With r2SCAN, we obtain for the 197Au Mössbauer parameters of Ag3 Au1 Sr2 (Fmmm, orthorhombic) an Au Mössbauer ΔE_Q of 2.24 mm/s, an Au-site V_zz of 21.1 ×10²¹ V/m² and a (V_xx − V_yy)/V_zz at the Au site of 0.00.

With r2SCAN, we obtain for the 193Ir Mössbauer parameters of Co1 Ir2 Sc3 Sn3 (P-62m, hexagonal) an Ir Mössbauer ΔE_Q of 4.84 mm/s, an Ir-site V_zz of 31.4 ×10²¹ V/m² and a (V_xx − V_yy)/V_zz at the Ir site of 0.00.

With r2SCAN+rVV10, we obtain for the 193Ir Mössbauer parameters of Au1 Ir1 Te4 (P2/m, monoclinic) an Ir Mössbauer ΔE_Q of 1.22 mm/s, an Ir-site V_zz of 7.77 ×10²¹ V/m² and a (V_xx − V_yy)/V_zz at the Ir site of 0.30.

With r2SCAN, we obtain for the 197Au Mössbauer parameters of Au3 Cu1 In3 Pd2 (P-62m, hexagonal) an Au Mössbauer ΔE_Q of 0.40 mm/s, an Au-site V_zz of 3.77 ×10²¹ V/m² and a (V_xx − V_yy)/V_zz at the Au site of 0.03.

With r2SCAN, we obtain for the 193Ir Mössbauer parameters of Bi1 Ir1 O4 (P21/c, monoclinic) an Ir Mössbauer ΔE_Q of -1.65 mm/s, an Ir-site V_zz of -9.65 ×10²¹ V/m² and a (V_xx − V_yy)/V_zz at the Ir site of 0.83.

With r2SCAN, we obtain for the 197Au Mössbauer spectrum of Sc2ZrNiAu2Al3 (Amm2) an Au Mössbauer ΔE_Q of 1.43 mm/s, an Au-site V_zz of 11.7 ×10²¹ V/m² and a (V_xx − V_yy)/V_zz at the Au site of 0.99.

With r2SCAN, we obtain for the 197Au Mössbauer spectrum of LaAuAs (P3m1) an Au Mössbauer ΔE_Q of 0.57 mm/s, an Au-site V_zz of 5.36 ×10²¹ V/m² and a (V_xx − V_yy)/V_zz at the Au site of 0.00.

With r2SCAN+rVV10, we obtain for the 197Au Mössbauer parameters of Au1 K1 O2 Tl2 (Pnnm, orthorhombic) an Au Mössbauer ΔE_Q of -5.09 mm/s, an Au-site V_zz of -47.8 ×10²¹ V/m² and a (V_xx − V_yy)/V_zz at the Au site of 0.16.

With r2SCAN, we obtain for the 193Ir Mössbauer parameters of Al3 Ir4 Sc1 (P4/mmm, tetragonal) an Ir Mössbauer ΔE_Q of -0.50 mm/s, an Ir-site V_zz of -3.17 ×10²¹ V/m² and a (V_xx − V_yy)/V_zz at the Ir site of 0.31.

Calculations on the 197Au Mössbauer spectrum of YAuIn5 (P4/mmm) with r2SCAN yield an Au Mössbauer ΔE_Q of 0.32 mm/s, an Au-site V_zz of 2.99 ×10²¹ V/m² and a (V_xx − V_yy)/V_zz at the Au site of 0.00.

With r2SCAN, we obtain for the 193Ir Mössbauer parameters of Ir2 Pd1 Zn8 (Cmmm, orthorhombic) an Ir Mössbauer ΔE_Q of 1.33 mm/s, an Ir-site V_zz of 7.47 ×10²¹ V/m² and a (V_xx − V_yy)/V_zz at the Ir site of 0.99.

Calculations on the 197Au Mössbauer parameters of Au3 Ir2 Zr3 (P-62m, hexagonal) with r2SCAN yield an Au Mössbauer ΔE_Q of 2.88 mm/s, an Au-site V_zz of 27.1 ×10²¹ V/m² and a (V_xx − V_yy)/V_zz at the Au site of 0.12.

Calculations on the 193Ir Mössbauer parameters of In1 Ir1 Ti4 (C2/m, monoclinic) with r2SCAN yield an Ir Mössbauer ΔE_Q of -2.64 mm/s, an Ir-site V_zz of -16.7 ×10²¹ V/m² and a (V_xx − V_yy)/V_zz at the Ir site of 0.38.

Calculations on the 197Au Mössbauer parameters of Au2 Ir1 Sr8 (C2/m, monoclinic) with r2SCAN+rVV10 yield an Au Mössbauer ΔE_Q of -0.46 mm/s, an Au-site V_zz of -4.29 ×10²¹ V/m² and a (V_xx − V_yy)/V_zz at the Au site of 0.26.

Calculations on the 193Ir Mössbauer parameters of Ir6 Ta7 (R-3m, rhombohedral) with r2SCAN yield an Ir Mössbauer ΔE_Q of -2.84 mm/s, an Ir-site V_zz of -18.3 ×10²¹ V/m² and a (V_xx − V_yy)/V_zz at the Ir site of 0.20.

Calculations on the 197Au Mössbauer parameters of Au1 Pt5 Zn2 (Pbam, orthorhombic) with r2SCAN yield an Au Mössbauer ΔE_Q of -1.34 mm/s, an Au-site V_zz of -12.6 ×10²¹ V/m² and a (V_xx − V_yy)/V_zz at the Au site of 0.17.

With r2SCAN, we obtain for the 193Ir Mössbauer parameters of C1 Ir1 Ti3 (Imma, orthorhombic) an Ir Mössbauer ΔE_Q of -1.68 mm/s, an Ir-site V_zz of -10.8 ×10²¹ V/m² and a (V_xx − V_yy)/V_zz at the Ir site of 0.21.

With r2SCAN, we obtain for the 197Au Mössbauer parameters of Au2 In1 Rh1 (P4/mmm, tetragonal) an Au Mössbauer ΔE_Q of 1.79 mm/s, an Au-site V_zz of 14.9 ×10²¹ V/m² and a (V_xx − V_yy)/V_zz at the Au site of 0.91.

Calculations on the 197Au Mössbauer parameters of Al2 Au1 Pd1 Ti2 (P-6m2, hexagonal) with r2SCAN yield an Au Mössbauer ΔE_Q of 2.17 mm/s, an Au-site V_zz of 20.4 ×10²¹ V/m² and a (V_xx − V_yy)/V_zz at the Au site of 0.00.

Calculations on the 197Au Mössbauer parameters of Au2 Ga1 Ni1 O6 (C2/c, monoclinic) with r2SCAN yield an Au Mössbauer ΔE_Q of 1.27 mm/s, an Au-site V_zz of 11.0 ×10²¹ V/m² and a (V_xx − V_yy)/V_zz at the Au site of 0.76.

With r2SCAN, we obtain for the 197Au Mössbauer spectrum of Ti3Pd4Au (Pmma) an Au Mössbauer ΔE_Q of -1.36 mm/s, an Au-site V_zz of -12.2 ×10²¹ V/m² and a (V_xx − V_yy)/V_zz at the Au site of 0.59.

With r2SCAN, we obtain for the 193Ir Mössbauer parameters of Ir1 Ni2 Zr5 (I4/mcm, tetragonal) an Ir Mössbauer ΔE_Q of -1.17 mm/s, an Ir-site V_zz of -7.58 ×10²¹ V/m² and a (V_xx − V_yy)/V_zz at the Ir site of 0.00.

Calculations on the 197Au Mössbauer parameters of Au1 Ca8 Rh2 (Cm, monoclinic) with r2SCAN yield an Au Mössbauer ΔE_Q of 1.19 mm/s, an Au-site V_zz of 10.5 ×10²¹ V/m² and a (V_xx − V_yy)/V_zz at the Au site of 0.69.

Calculations on the 197Au Mössbauer parameters of Au2 Bi1 Ge1 (Pmmn, orthorhombic) with r2SCAN yield an Au Mössbauer ΔE_Q of -1.51 mm/s, an Au-site V_zz of -13.9 ×10²¹ V/m² and a (V_xx − V_yy)/V_zz at the Au site of 0.38.